First-principles data

According to SCAN, B1 KF (+1.6% isotropic strain within the (111) plane) has a strain energy per atom of 1.208 meV/atom and a mean biaxial stress (tension positive) of 0.792 GPa.
At the DFT-r2SCAN level, LiScAlBiO6 in R3 (-3% uniaxial strain along [1-100]) shows a strain energy per atom of 6.241 meV/atom and a uniaxial normal stress (compression negative) of -6.133 GPa.
According to DFT-PBEsol, trigonal Ga3 Ge2 O14 Sb1 Sr3 in P321 (+3% isotropic strain within the (0001) plane) has a strain energy per atom of 11.39 meV/atom and a mean biaxial stress (tension positive) of 4.328 GPa.
According to modified Tersoff (force field), hexagonal diamond Si in P63/mmc (+3% biaxial strain in the (10-10) plane) has a strain energy per atom of 23.05 meV/atom and a mean biaxial stress (tension positive) of 5.785 GPa.
According to DFT (LDA), O1-NiO2 in P-3m1 (+1.5% uniaxial strain along [1-100], other dimensions held) has a strain energy per atom of 2.443 meV/atom and a uniaxial normal stress (compression negative) of 5.853 GPa.
According to r2SCAN+rVV10, tetragonal Cu1 Hg1 Na1 Se4 Sn1 in I4̄ (-2.4% isotropic strain within the (110) plane) has a strain energy per atom of 7.563 meV/atom and a mean biaxial stress (tension positive) of -1.854 GPa.
At the DFT (LDA) level, LiNbO3-type MgTiO₃ in R3c (+2% (101̄0) biaxial strain, out-of-plane dimension fixed) shows a strain energy per atom of 9.936 meV/atom and a mean biaxial stress (tension positive) of 7.593 GPa.
According to SevenNet-0 (machine-learned potential), hexagonal Au1 Ca2 Cu1 P2 in P6̄m2 (-1% isotropic strain within the (101̄0) plane) has a strain energy per atom of 1.090 meV/atom and a mean biaxial stress (tension positive) of -0.871 GPa.